DFT (PBEsol) predicts that PtNiCo$_{2}$W$_{2}$Ti$_{2}$ (Cmmm) (-0.5% biaxial strain in the (001) plane) has an atomic volume of 13 Å³ per atom. Measurements on unstrained SnS2 (berndtite, P-3m1) find a density of 4.5 g/cm³ (synthetic). HSE06+D3 gives tin disulfide (SnS$_{2}$) (R-3m) (+2.4% uniaxial strain along [1-100]) a lattice parameter c of 18.38 angstrom, a density ρ of 4.219 g/cc, a mean nearest-neighbour distance of 2.553 angstrom, a smallest first-neighbour distance of sulfur of 2.553 angstrom, a longest center-to-vertex distance in the S coordination polyhedron of 2.593 angstrom and an average transverse strain of -0.553 %. MEAM (force field) gives NiCu9 (Cm) (-1% uniaxial strain along [001]) an atomic volume of 12 Å³ per atom. r2SCAN+rVV10 predicts that MgFeMnV (P4/nmm) (remark: doubtful) has an electronic DOS in a window of about ±0.4 eV centered on the Fermi energy of 0.669 states/eV per atom, a spin polarization near the Fermi level of -19.91 %, a largest atomic spin magnetic moment of 3.623 Bohr magnetons and an energy per atom referenced to the F-43m atomic arrangement of -31.55 meV atom⁻¹. DFT (r2SCAN) gives GeSe2 (Fdd2) (+5.4% shear strain between [100] and [010]) (remark: doubtful) a directional harmonic mean hole mass ⟨1/m$_{h}$*⟩⁻¹ of 4.026 m_0. DFT (PBEsol) gives Ga$_{4}$B$_{3}$As$_{7}$ (R3m) (-1% biaxial strain in the (0001) plane) a calculated band-gap energy of 0.2 eV. PET-MAD-S 1.6 (machine-learned potential) gives BiTiTa$_{2}$ (Cmcm) (remark: without LO-TO splitting) a top zone-centre optical mode of 229 cm^-1. CHGNet 0.3.0 (machine-learned potential) predicts that NiLaO$_{6}$Cl (P312) (remark: not the ground state; without LO-TO splitting) has a top zone-centre optical mode of 785 cm^-1. TM gives LiMgSrSi$_{2}$ (P4$_{2}$/mmc) (on the lattice of SrMgZnSi2) an electronic DOS in a window of about ±0.2 eV centered on the Fermi energy of 0.252 states/eV per atom. DFT (PBEsol) gives Ti7Pb4 (R-3m) an atomic volume of 19 Å³ per atom. PET-MAD-S 1.6 (machine-learned potential) gives HgPb2Sn3Te5Se (Cm) a heat of formation of -0.3 eV/atom. PBEsol+U predicts that a sheet of UNI has a largest atomic spin magnetic moment of 1.630 Bohr magnetons.